Computed values

crystal; space group; case; theory; result; experiment
Ga5N2PAs2; Cm; point defect Si_{Ga} (site 1 of 5), dopant: Si, 20%; PBE; "length of lattice vector a 18.85 Å; unit-cell parameter b 3.772 Å; unit-cell edge length c 5.154 Å; average nearest-neighbor distance at the doped site 1.768 Å; volume change per atom -0.760 %"; -
NiZnS4; P21/c; -; r2SCAN; "length of lattice vector a 5.693 Å; unit-cell parameter b 5.781 Å; unit-cell edge length c 5.856 Å; density 4.348 g cm⁻³; mean nearest-neighbor separation 2.172 Å; β (conventional cell) 90.38 deg"; -
NiSi; -; (001)-oriented film, slab thickness of about 11 Å; PBE; "length of lattice vector a 3.335 Å; unit-cell parameter b 5.200 Å; mean nearest-neighbor separation 2.285 Å; z_max − z_min of the atomic positions 9.956 Å"; -
NbMo2; P-3m1; point defect Sn_{Nb}, biaxially strained by +2.4% in the (0001) plane ({111} in cubic notation), 25% replaced by tin; PBEsol; "length of lattice vector a 4.575 Å; unit-cell edge length c 2.729 Å; average of the 8 shortest interatomic distances from the doping site 2.830 Å; volume change per atom 1.121 %"; -
AlN; F-43m; -; r2SCAN; "length of lattice vector a 4.367 Å; density 3.269 g cm⁻³; mean nearest-neighbor separation 1.891 Å; minimum interatomic distance 1.891 Å"; "a = 4.38 Å (zincblende); AlN (point group 6mm, P63mc): density = 3.26 g/cm³"
In3GaN4; Pm; -; PBE; "length of lattice vector a 5.647 Å; unit-cell parameter b 3.477 Å; unit-cell edge length c 6.053 Å; density 6.569 g cm⁻³; mean nearest-neighbor separation 2.073 Å; mean bond length at the Ga site for 4-fold coordination 2.017 Å"; -
GeSi5N8; I-4; point defect Ga_{Si} (site 2 of 2), 1/10 substitution; PBE; "length of lattice vector a 6.562 Å; unit-cell edge length c 6.674 Å; average of the 4 shortest interatomic distances from the doping site 1.942 Å; volume change per atom 2.177 %"; -
Au3CuSn4; C2/m; -; PBEsol; "length of lattice vector a 13.04 Å; unit-cell parameter b 4.305 Å; unit-cell edge length c 7.389 Å; density 10.96 g cm⁻³; mean nearest-neighbor separation 2.708 Å; β (conventional cell) 124.4 deg"; -